Simulation summary

a free-standing (001) film of 6 cation layers cut from tetragonal (P42/nmc) Hf0.5Zr0.5O2, indexed on a 3.6 × 3.6 × 5.2 Å cell, Hf and Zr in alternate planes, with 1 × (O replaced by 2 F) on each face per 26 Å² cell; PBEsol on r2SCAN+rVV10 geometries (remark: not checked against measurements); energy of the parent bulk crystal relative to the bulk monoclinic (P21/c) phase: 106.7 meV per cation
GaLuNi (Pnma), r²SCAN geometry, b < a < c setting; r2SCAN with spin–orbit coupling; a-axis ρ₀λ figure of merit in the constant-mean-free-path approximation: 13.4 ×10⁻¹⁶ Ω m²; ρ₀λ product along b (constant mean free path approximation): 11.3 ×10⁻¹⁶ Ω m²; c-axis ρ₀λ figure of merit in the constant-mean-free-path approximation: 25.4 ×10⁻¹⁶ Ω m²; ρλ (constant λ, from direction-averaged σ): 14.8 ×10⁻¹⁶ Ω m²
a-Si$_4$O$_5$N$_2$, reaction Si-O + HF → Si-F + H-O of one molecule with one Si-O bond, single site chosen for a low-energy transition state: bond length 1.64 Å, Si under attack with 3 O and 1 N neighbors, departing O with 2 Si neighbors and a bond angle of 94°; rev-vdW-DF2 on r2SCAN+rVV10 geometries (remark: the same calculation in r2SCAN+rVV10 missed its lab check on reaction energies; a learned potential made the glass); energy of reaction from the separated gas molecule and glass, negative when energetically favored: -1.05 eV
reaction of NH$_2$OH with Si(OH)$_3$(NH$_2$) in water to give NH$_3$ and Si(OH)$_3$(ONH$_2$), un-ionized molecules at 1 M in pure water, without explicit solvation; ωB97M-V/C-PCM//B3LYP-D4 (remark: checked against only a few measurements); ΔG of reaction (25 °C): -33.1 kJ mol⁻¹